Simulation summary

compound	space group	system	functional	remark	result
NbMn2S6	C2/m, no. 12	2D sheet, 2-layer-thick film	HSE06+D3(BJ)	-	computed energy gap 0.0 eV
Ga8TeSe6S	P3m1, no. 156	neutral V_{Se} (site 5 of 6), 48-atom supercell, referenced to the pure elements	DFT (LDA)	doubtful: it includes the strain energy of another functional's geometry	defect formation energy 2.9 eV
CaRhZn	Pnma	(010) surface, 4.4 Å film	DFT (r2SCAN)	-	E_vac − E_F 3.2 eV
Ca2FeSbO6	P21/c	neutral Fe vacancy, 40-atom cell, from the pure elements	BLYP	not the ground state; doubtful: it includes the strain energy of another functional's geometry	defect formation energy 4.4 eV